Calculated properties

At the ωB97M-V/SMD//B3LYP-D4 level, the second transition state in the aqueous oxidation of the Si-H bond of Si(SiH3)(CH3)(OH)-H (a cluster model of silicon with carbon) by HO2⁻ (3 further explicit waters, etchant at 1 mol/L, multistep oxidation; at this point: H-O forms, Si-H breaks, O-O breaks and H transfer) shows a Si(central)–H(leaving) Wiberg index of 0.53, an intrinsic atomic orbital (IAO) charge on the Si center of 1.20 e and a q_IAO(leaving H) of -0.21 e. According to ωB97M-V/SMD//B3LYP-D4, the second transition state in the aqueous cleavage of the Si-H bond of Si(OH)2F-H by water (3 further explicit waters, in pure water, associative path; at this point: Si-H breaks and H transfer) has a Si(central)–H(leaving) Wiberg index of 0.31, an intrinsic atomic orbital (IAO) charge on the Si center of 1.88 e and a q_IAO(leaving H) of -0.24 e.